DFT results

r2SCAN-D4/SMD//B3LYP-D4 predicts that the cleavage of the Si–H bond in SiH2(SiH3)-H (Si cluster model) by aqueous HF2⁻ (3 additional explicit water molecules, 1 M etchant, associative mechanism) (remark: this method missed its lab check) has a Gibbs energy barrier at 25 °C (largest rise from the reactants or any minimum reached first) of 62.3 kJ/mol and a log10 of the Eyring rate per bond in s⁻¹ (25 °C, 1 mol/L of etchant) of 1.9.
PBE0-D3(BJ)/SMD//B3LYP-D4 predicts that the hydrolysis of the Si–C bond of Si(CH3)3-CH3 (a low-k organosilicate cluster model) in aqueous solution (3 further explicit waters, in pure water, dissociative path) (remark: this method missed its lab check) has a Gibbs energy barrier at 25 °C (largest rise from the reactants or any minimum reached first) of 213.5 kJ/mol and a log10 of the Eyring rate per bond in s⁻¹ (25 °C, in pure water) of -24.6.
ωB97M-V/SMD//B3LYP-D4 predicts that the aqueous cleavage of the Si-Si bond of SiH(SiH3)2-SiH3 (a cluster model of silicon) by HF with H3O⁺ (3 further explicit waters, etchant at 1 mol/L, its parts already together, an alternative to the lowest path found, direct path with no adduct) (remark: this method missed its lab check) has a Gibbs energy barrier at 25 °C (largest rise from the reactants or any minimum reached first) of 148.2 kJ/mol.
r2SCAN-D4/SMD//B3LYP-D4 gives the aqueous oxidation of the Si-Si bond of Si(AsH2)(SiH3)(OH)-SiH3 (a cluster model of silicon with arsenic) by peracetic acid (stepwise oxidation mechanism, 3 additional explicit waters, etchant concentration 1 mol/L) (remark: this method missed its lab check) a Gibbs energy barrier at 25 °C (largest rise from the reactants or any minimum reached first) of 65.5 kJ/mol and a log10 of the Eyring rate per bond in s⁻¹ (25 °C, 1 mol/L of etchant) of 1.3.
DLPNO-CCSD(T)/CBS//B3LYP-D4 plus ωB97M-V/SMD solvation gives the Si–Cl bond-breaking reaction between the F⁻ anion and SiCl2(OH)-Cl with water as solvent (3 additional explicit water molecules, 1 M etchant, associative mechanism) (remark: this method missed its lab check) a Gibbs energy barrier at 25 °C (largest rise from the reactants or any minimum reached first) of 39.8 kJ/mol and a log10 of the Eyring rate per bond in s⁻¹ (25 °C, 1 mol/L of etchant) of 5.8.
ωB97M-V/C-PCM//B3LYP-D4 predicts that the splitting of the Si-H bond of the SiGe model compound SiH(GeH3)2-H by the F⁻ anion in water (3 additional explicit water molecules, 1 M etchant, associative mechanism) (remark: this method missed its lab check) has a Gibbs energy barrier at 25 °C (largest rise from the reactants or any minimum reached first) of 119.6 kJ/mol and a log10 of the Eyring rate per bond in s⁻¹ (25 °C, 1 mol/L of etchant) of -8.2.
LC-ωPBE-D3(BJ)/SMD//B3LYP-D4 predicts that the aqueous cleavage of the Si-Si bond of SiH2(OH)-SiH2PH2 (a cluster model of phosphorus-doped silicon) by water (+3 explicit H2O, pure H2O, direct, no adduct) (remark: this method missed its lab check) has a Gibbs energy barrier at 25 °C (largest rise from the reactants or any minimum reached first) of 118.5 kJ/mol and a log10 of the Eyring rate per bond in s⁻¹ (25 °C, in pure water) of -8.0.
PBE0-D3(BJ)/SMD//B3LYP-D4 gives Si–Si bond rupture on H₂O attack in aqueous medium (silicon represented by the cluster Si(OH)3–SiH3) (pure water, 3 explicit water molecules added, associative alternative to the lowest pathway identified) (remark: this method missed its lab check) a Gibbs energy barrier at 25 °C (largest rise from the reactants or any minimum reached first) of 99.2 kJ/mol.